Calculations on Zr (0001)/SrHCl (001) with r²SCAN+rVV10 (remark: this method failed a lab check: work of separation) yield an interfacial work of separation of 0.618 J/m^2.